DFT results

1. SiH adsorbed on Si-terminated tetragonal WSi2(112): r2SCAN+rVV10//rev-vdW-DF2 (remark: the same calculation in rev-vdW-DF2 missed its lab check) formation energy relative to SiH₄(g) and H₂(g) -0.36 eV
2. Cu self-adatom on fcc Cu(111), bulk-truncated surface, enlarged supercell with 150 sites: DFT (r2SCAN) (remark: this method missed its lab check) migration energy 0.05 eV
3. the reaction Ru(C2H5)Cp(CO)* → RuCp(CO)* + C2H5* on Ru(10-11): rev-vdW-DF2 (remark: this method puts whole depositions too far uphill; a bond is so stretched that an adsorbate may be little more than its pieces) ΔE_rxn (species adsorbed separately) -0.42 eV
4. interstitial F in amorphous In-Ga-Zn-O with an In:Ga:Zn atomic ratio of 3:1:2, fluoride site at q = -1, F–In bond lengths 2.07 and 2.11 Å, Fermi level at the CBM, referenced to ½F₂: DD-PBE0 (remark: a learned potential made the glass; not checked against measurements; one site in one model) formation energy of the defect in the -1 charge state -3.56 eV